Calculated properties

At the LAK on r²SCAN geometries level, an O atom (of a hydroxyl; neighbours Ga at 1.87 Å (which has 5 O), In at 2.10 Å (6 O); H at 0.995 Å; 1.0 Å from the defect) at interstitial H (charge +1; as a hydroxyl; nearest metals Ga at 2.3 Å, In at 2.6 Å, Ga at 2.6 Å, Zn at 2.7 Å and Ga at 2.9 Å) in glassy InGaZnO4 (remark: such values missed their lab check; a learned potential made the glass) shows a ¹⁷O quadrupole coupling constant (C_Q) of 5.90 MHz and an asymmetry parameter η of the electric field gradient tensor of 0.78.